ion-pair production in the gas phase (e + W(CO)₂(PH₃) → PH₃⁺ + W(CO)₂⁻ + e) by CCSD(T)//ωB97X-D3(BJ) (remark: not checked against measurements; some of this molecule's thresholds have a large triples correction) => thermodynamic threshold (T = 0 K) 10.10 eV
amorphous oxide of Ga and Zn in the atomic ratio 5:1, Ga atom (neighbours O at 1.81, 1.82 and 1.87 Å; nearest metal Ga at 2.80 Å; 1.83 Å from the defect) with the most spin in its sphere at an O vacancy holding one H (charge 0; as H on metal; the missing O was bonded to 2 Ga and 1 Zn; nearest metals Ga at 1.7 Å, Ga at 1.8 Å, Zn at 2.4 Å, Ga at 2.9 Å and Ga at 3.1 Å) by HSE06 on r2SCAN geometries (remark: a learned potential made the glass; this form is never the stable one in HSE06) => s-orbital spin population in the atom's PAW sphere 0.062 electrons, p-projected spin density integrated over the atomic PAW sphere 0.107 electrons, n_d↑ − n_d↓ in the atom's PAW sphere 0.015 electrons